Computed values

## bare Co(0001) surface, surface Co atom (bonded to 9 Co, and to Si of the adsorbate; level with the adsorbate-free surface's top heavy atom) beside the adsorbed product of the step SiH3(NiPr2) → SiH3* + NiPr2*, adsorbed at a surface density of 1.19 × 10¹⁴ per cm²
r2SCAN on r2SCAN+rVV10 geometries results
remark: the product may have lower forms
Bader atomic charge q(Co) in the electronic ground state: -0.21 e
final-state Bader charge of Co, including the core-hole charge: -0.26 e
ground-state local spin moment of Co: 1.58 μB
m_spin at the Co site (core hole present): 0.36 μB